Ho$_4$InIr (F$\bar{4}$3m) was studied in r2SCAN meta-GGA, where its spectral position of the reflectivity minimum equals 610 nm and its reflectance at the dip minimum equals 44 %.
Cs2MgInSb2 (Ibam) was studied in r2SCAN+rVV10, where its spectral position of the reflectivity minimum equals 500 nm and its reflectance at the dip minimum equals 29 %.
SrPd2SnBi (P4/nmm) was studied in r2SCAN meta-GGA, where its spectral position of the reflectivity minimum equals 450 nm and its reflectance at the dip minimum equals 29 %.
Within r2SCAN meta-GGA, As$_2$CaNiRh (P4/nmm) is found to have a spectral position of the reflectivity minimum of 670 nm and a reflectance at the dip minimum of 52 %.